Calculated properties

Formula  Symmetry  System  Theory  Remark  Result
Mo4Ti3  C2/m  -  DFT (PBEsol)  -  density of states within about 0.2 eV of the Fermi energy 1.124 states/eV per atom
HfZr  P-6m2  biaxially strained by +1% in the (0001) plane  DFT (PBEsol)  without LO-TO splitting  maximum zone-center phonon frequency (no LO-TO splitting) 136 1/cm